First-principles data

rhombohedral CaCuAl₄Ge₂ in R-3m, No. 166 was studied in DFT (PBEsol), where its formation enthalpy equals -0.33 eV per atom. tetragonal ordered Cd₀.₅Zn₀.₅SiAs₂ in I-4, No. 82 (+2% (100) biaxial strain, out-of-plane dimension fixed) was studied in HSE06 hybrid DFT (remark: without LO-TO splitting), where its highest-frequency Γ mode without LO–TO splitting equals 381 cm⁻¹. Within DD-r2SCANH, rhombohedral Ba₂SrH₃O₃Br₃ in R3, No. 146 is found to have a theoretical lowest direct bandgap of 7.143 eV. tetragonal AgMg₂BO₄ in I-42m, No. 121 was studied in PET-OMat-S (machine-learned potential), where its average volume per atom equals 10.8 A^3/atom. Within rVV10, ZrTiSe3Te in P3m1 is found to have an average volume per atom of 25.7 A^3/atom. Within PBEsol+DMFT, orthorhombic VTaP₂ in Pmc2₁, No. 26 is found to have a largest lasting magnetic moment of any d shell in the paramagnetic regime of 0.253 μB, a largest instantaneous d-shell magnetic moment of 1.866 μB and an effective mass enhancement of 1.208. Within SCAN, TaZnGaMg in I-4m2 (remark: doubtful: it includes the strain energy of another functional's geometry) is found to have a formation enthalpy of 0.10 eV per atom. Within PET-OMat-S (machine-learned potential), tetragonal SrPbWMoO₈ in I-4, No. 82 is found to have an elastic tensor component C44 of 23.94 GPa, a Poisson's ratio (Hill) of 0.322, a polycrystalline longitudinal elastic wave velocity vl of 3.948 km s⁻¹, a polycrystalline transverse sound velocity of 2.024 km s⁻¹ and a Debye temperature ΘD from the average sound velocity of 270.9 K.